First-principles data

At the hybrid DFT (HSE06) level, the scheelite-type RbReO₄(0 0 1) surface (9.7 Å film) shows a γ_surf of 0.1 J/m².
According to vdW-DF2, a neutral V_{Au} center (next to 6 Ba and 1 Pt) in Ba₆PtAu₂Zn (space group R3) (30-atom cell, from the pure elements) (remark: doubtful: it includes the strain energy of another functional's geometry) has a formation energy E_f of 1.9 eV.
According to TASK, a 2D slab of AgSCO₃F₃ (space group R3̄) (2 layers) has an electron affinity χ of 2.7 eV.
According to DFT (PBEsol), a neutral V_{Pt} center (site 3 of 4) in Pt₂GeSi (space group Pmc2₁) (32-atom cell, from the pure elements) has a formation energy E_f of 1.6 eV.
At the hybrid DFT (HSE06) level, Zr substituting for Nb in β-Nb2C (space group P-31m) (1 in 18) shows an average DOS within approximately ±0.4 eV of the Fermi level of 0.378 states/eV per atom.
According to DFT (PBEsol), the (010) surface of In3Se4 (space group C2/m) (9.9 Å film) has a work function Φ of 4.6 eV.
According to DFT (r2SCAN), a Pb_{Mo} center (8-fold site) in Mo₅Ge₃C (space group P6₃/mcm) (1 in 20) has an a of 7.452 Å, a lattice constant c of 5.381 Å, a mean dopant–neighbour distance over the 8 closest atoms of 2.771 Å and a ΔV/V (per-atom volumes) of 2.496 %.
According to HISS, the (11-20) surface of SrMg2Rh (space group R3m) (4.6 Å film) (remark: doubtful: it includes the strain energy of another functional's geometry) has a γ_surf of 0.5 J/m².
According to SevenNet-l3i5 (machine-learned potential), the CsK₂AsO₄(1 0 0) surface (space group I4̄2m) (6.4 Å film) has a γ_surf of 0.2 J/m².
At the hybrid DFT (HSE06) level, the Ti₃Ge(1 1 0) surface (space group Cmcm) (10.0 Å film) shows a calculated band-gap energy of 0.0 eV.
At the mBEEF level, Mg3Pr (space group Fm-3m) shows a total magnetic moment per atom of 0.6 μ_B/atom.
At the hybrid DFT (HSE06) level, a N_{O} center (site 8 of 8) in Al₂TaNbO₈ (space group Cm) (4.17% N) shows a calculated max. energy gap near EF of 2.672 eV, a calculated ε(lowest unoccupied) − ε(highest occupied) of 2.672 eV, a M_tot per cell of 1 μ_B and a highest spin moment of any atom of 0.596 μ_B.
According to DFT (PBEsol), the Sr₈Ag(0 0 1) surface (space group I4/mmm) (8.8 Å film) (remark: doubtful: the k-mesh, or the interpolation on it, may be too coarse) has a work function Φ of 2.6 eV.
According to DFT (r2SCAN), an Ag_{Zn} center in PdCu₆Zn (space group P6̄m2) (1 in 6) has an a of 5.171 Å, a lattice constant c of 4.234 Å, a mean dopant–neighbour distance over the 12 closest atoms of 2.640 Å and a ΔV/V (per-atom volumes) of 0.638 %.
At the DFT (PBEsol) level, WTiO₄ (space group I4₁md) (remark: without LO-TO splitting) shows a top zone-centre optical mode of 724 cm^-1.
According to HSE12s, the (100) surface of Al2BP3 (space group Imm2) (3.6 Å film) has a valence band maximum below the vacuum level of 6.3 eV.
According to MEAM (force field), MnCo₂ (space group Cmcm) has a frequency of the lowest Γ-point optical mode (negative values denote imaginary frequencies) of 115.1 cm^-1.
According to SG4, a neutral V_{Ni} center in Sc₂NiAl (space group Pmm2) (32-atom cell) has an average DOS within approximately ±0.4 eV of the Fermi level of 0.696 states/eV per atom.
At the DFT (r2SCAN) level, a B_{C} center (site 1 of 4) in Ge₁₁SiC₄ (space group Pm) (1 in 8) shows an a of 8.557 Å, a lattice constant b of 3.534 Å, a lattice constant c of 8.804 Å, a mean dopant–neighbour distance over the 4 closest atoms of 2.085 Å and a ΔV/V (per-atom volumes) of 0.470 %.
According to hybrid DFT (HSE06), a Si_{As} center in Sr₅BiAs₂ (space group Fmmm) (1 in 8) has an energy of substitution of 2.3 eV.
According to DFT (r2SCAN), the Ra₂CaWO₆(1 1 0) surface (space group Fm3̄m) (9.0 Å film) has a γ_surf of 1.1 J/m².
According to MACE-MPA-0 (machine-learned potential), a Mn_{Nb} center in NbPt (space group P4/mmm) (1 in 16) has an energy of substitution of 0.6 eV.
According to MGGAC, a 2D slab of ZrMoS₂Te₂ (space group Cm) (2 layers) (remark: doubtful) has a work function Φ of 6.1 eV.
At the optPBE-vdW level, YScCu2O4 (space group P-3m1) (remark: doubtful) shows a reciprocal of the direction-averaged inverse hole effective mass of 6.545 m0.